{"compound": "Ni3InGe2", "space_group": "P6/mmm", "method": "r²SCAN", "modulus of rigidity [GPa]": 67.3, "modulus of elasticity [GPa]": 175, "Poisson ratio (ν)": 0.30, "theoretical density [g/cm³]": 8.20, "bulk modulus [GPa]": 144, "universal anisotropy index (5G_V/G_R + K_V/K_R − 6)": 0.20}
{"compound": "Rb3Er3PuS8", "space_group": "R-3m, rhombohedral", "method": "r2SCAN+rVV10", "N_v at room temperature [per cm³]": 7.4e+19, "separation of the two highest valence bands in the VBM spin channel [eV]": 0.00, "E_VBM − E_VBM(opposite spin) [eV]": 0.44}
{"compound": "Ca3MgAl", "space_group": "Pm-3m, cubic", "method": "r²SCAN", "absorption cross section per particle volume (C_abs/V) for a small sphere immersed in water, 400 to 700 nm [μm²/μm³]": 36, "absorption cross section per particle volume (C_abs/V) for a small sphere immersed in water, 700 to 1350 nm [μm²/μm³]": 6.4}
{"compound": "Ag2AsSe2S", "space_group": "Cmc21, orthorhombic", "method": "r2SCAN+rVV10", "volume [A^3/atom]": 24}
{"compound": "Lu5Tc2O12", "space_group": "C2/m", "method": "r²SCAN", "2p orbital population per O atom (occupied states)": 4.9, "centroid of the occupied O 2p PDOS (E_VBM = 0) [eV]": -3.58}
{"compound": "Sc3ZrP3", "space_group": "P213", "method": "r²SCAN", "absorption cross section per particle volume (C_abs/V) for a small sphere immersed in water, 400 to 700 nm [μm²/μm³]": 18, "absorption cross section per particle volume (C_abs/V) for a small sphere immersed in water, 700 to 1350 nm [μm²/μm³]": 7.0}
{"compound": "Ba3Pd4Al4", "space_group": "Immm", "method": "r²SCAN", "5p orbital population per Ba atom (occupied states)": 5.9, "barium 5p band centre (filled states only, Fermi level at zero) [eV]": -13.40, "4d orbital population per Pd atom (occupied states)": 9.5, "palladium 4d band centre (filled states only, Fermi level at zero) [eV]": -3.00, "3p orbital population per Al atom (occupied states)": 2.3, "aluminum 3p band centre (filled states only, Fermi level at zero) [eV]": -2.39}
{"compound": "Sc2Mg2Zr", "space_group": "I4/mmm", "method": "r²SCAN", "bulk modulus K [GPa]": 56}
{"compound": "Ni2RhPt", "space_group": "I4/mmm", "method": "r²SCAN", "local magnetic moment on Ni [μ_B]": 0.98, "local magnetic moment on Rh [μ_B]": 0.88, "local magnetic moment on Pt [μ_B]": 0.41}
{"compound": "Sr4SbPO", "space_group": "I4mm", "method": "r2SCAN+rVV10", "average volume of strontium atoms by Bader partitioning [Å³]": 20.2, "average volume of antimony atoms by Bader partitioning [Å³]": 56.3, "average volume of phosphorus atoms by Bader partitioning [Å³]": 45.5, "average volume of oxygen atoms by Bader partitioning [Å³]": 16.5}
{"compound": "La6FeCoIn2", "space_group": "I4mm, tetragonal", "method": "r²SCAN", "enthalpy of formation [eV/atom]": -0.2}
{"compound": "Y4Cu3Ga", "space_group": "Pmm2", "method": "r²SCAN", "gallium electric field gradient (V_zz) [×10²¹ V/m²]": 6.65, "(V_xx − V_yy)/V_zz at the Ga site": 0.04, "Ga NQCC (absolute value) [MHz]": 27.5, "highest Ga NQR frequency [MHz]": 13.7}
{"compound": "Rh(NH3)3Cl3", "space_group": "P21/m, monoclinic", "method": "HSE", "calculated E_g (direct) [eV]": 4.41, "calculated E_gap with SO coupling [eV]": 4.37}
{"compound": "Y8AuGe3Te4", "space_group": "R-3m, rhombohedral", "method": "r2SCAN+rVV10", "ε_2^inter(0.5 eV)": 27, "ε_2^inter(0.75 eV)": 12, "ε_2^inter(1 eV)": 12, "ε_2^inter(1.25 eV)": 11, "ε_2^inter(1.5 eV)": 9.6, "ε_2^inter(2 eV)": 10}
{"compound": "Mn5(HPO4)2(PO4)2·4H2O", "space_group": "C2/c, monoclinic", "method": "r2SCAN+U", "spin splitting between the valence band edges [eV]": 0.36, "opposite-spin conduction band edge above the CBM [eV]": 0.11}
{"compound": "Au2(Se6)(AsF6)2", "space_group": "P-1, triclinic", "method": "r2SCAN+rVV10 shifted to the HSE06 gap", "static index of refraction (electronic only)": 2.18, "ion-clamped dielectric constant": 4.76, "589 nm refractive index": 2.41, "optical birefringence (λ → ∞)": 0.342, "birefringence at 589 nm": 0.587, "photon energy hν at the 1 per micron onset of direct absorption [eV]": 2.28}
{"compound": "Sr2PtGa10", "space_group": "I4/mmm, tetragonal", "method": "r²SCAN", "calculated E_gap with SO coupling [eV]": 0.00}
{"compound": "VPd3Au2", "space_group": "C2/m, monoclinic", "method": "r²SCAN", "volume [A^3/atom]": 16}
{"compound": "ZrNiRhZn", "space_group": "I-4m2", "method": "r²SCAN", "elastic constant C11 [GPa]": 212, "elastic constant C12 [GPa]": 151, "elastic constant C13 [GPa]": 152, "elastic constant C33 [GPa]": 229, "elastic constant C44 [GPa]": 80.6, "elastic constant C66 [GPa]": 104}
{"compound": "ZnN4H8Cl2", "space_group": "C2/m, monoclinic", "method": "r2SCAN+rVV10", "elastic constant C44 [GPa]": 15.2, "elastic constant C55 [GPa]": 17.0, "elastic constant C66 [GPa]": 17.7, "elastic constant C15 [GPa]": -4.5, "elastic constant C25 [GPa]": 2.9, "elastic constant C35 [GPa]": -14.7}
{"compound": "WOBr4", "space_group": "I4, tetragonal", "method": "r2SCAN+rVV10", "VB1–VB2 splitting [eV]": 0.00}
{"compound": "C14H20Co3N22O10", "space_group": "P-1, triclinic", "method": "r2SCAN+rVV10", "2p orbital population per N atom (occupied states)": 2.8, "centroid of the occupied N 2p PDOS (E_VBM = 0) [eV]": -5.62, "1s orbital population per H atom (occupied states)": 0.6, "centroid of the occupied H 1s PDOS (E_VBM = 0) [eV]": -6.80}
{"compound": "Sc4Co3Ni", "space_group": "P4/mmm, tetragonal", "method": "r²SCAN", "average volume of scandium atoms by Bader partitioning [Å³]": 10.8, "average volume of cobalt atoms by Bader partitioning [Å³]": 20.3, "average volume of nickel atoms by Bader partitioning [Å³]": 20.8}
{"compound": "BaZnSn3", "space_group": "I4mm", "method": "r²SCAN", "N(E_F) including spin-orbit coupling [per eV per atom]": 0.34}
{"compound": "LiBa2AlO4", "space_group": "P21/m", "method": "r²SCAN", "Al NQCC (absolute value) [MHz]": 2.97, "highest Al NQR frequency [MHz]": 0.867}
{"compound": "Ca2AgBi", "space_group": "P4/mmm, tetragonal", "method": "HSE", "calculated E_g [eV]": 0.0}
{"compound": "CoRh3", "space_group": "P-6m2, hexagonal", "method": "r²SCAN", "enthalpy of formation [eV/atom]": 0.0}
{"compound": "Sc2NiCuC", "space_group": "P4/mmm", "method": "r²SCAN", "ω_p [eV]": 4.42, "Fermi velocity v_F (rms) [×10⁵ m/s]": 4.23, "bulk resistivity × electron mean free path [×10⁻¹⁶ Ω m²]": 11.5, "minimum plasma energy ħω_p [eV]": 4.03, "ħω_p (max) [eV]": 5.11, "resistivity × MFP along the best axis [×10⁻¹⁶ Ω m²]": 8.95}
{"compound": "ZrPd8Al2", "space_group": "C2/m", "method": "r²SCAN", "enthalpy of formation [eV/atom]": -0.7}
{"compound": "Pd2RhS4", "space_group": "Imma", "method": "r²SCAN", "absorption cross section per particle volume (C_abs/V) for a small sphere immersed in water, 400 to 700 nm [μm²/μm³]": 16, "absorption cross section per particle volume (C_abs/V) for a small sphere immersed in water, 700 to 1350 nm [μm²/μm³]": 5.3}
{"compound": "NiCu5Zn6", "space_group": "Cmmm", "method": "r²SCAN", "average net Bader charge per Ni atom [e]": -0.30, "average net Bader charge per Cu atom [e]": -0.16, "average net Bader charge per Zn atom [e]": 0.18}
{"compound": "VMoO5", "space_group": "Cm, monoclinic", "method": "r2SCAN+U", "electron density-of-states effective mass [m_e]": 7.2, "effective conduction band density of states (300 K) [per cm³]": 4.8e+20, "E(next same-spin CB) − E(lowest CB) [eV]": 0.10, "effective mass of holes [m_e]": 3.6, "valence band DOS mass [m_e]": 6.1, "N_v at room temperature [per cm³]": 3.8e+20}